A (010) film of Ti5In (about 12 Å thick) was studied in DFT-HSE06, where its density of states within about 0.2 eV of the Fermi level equals 0.998 states/eV per atom.